Calculated properties

We ran r²SCAN+rVV10 with HSE06 band edges on I4$_1$/amd YSi$_2$(001) deposited on Fd$\bar{3}$m MgAl$_2$O$_4$(100) (remark: this method failed a lab check: a barrier's change between two metals on one substrate) and found that its Schottky barrier height for electrons is 3.07 eV and its Schottky barrier height for holes is 4.20 eV.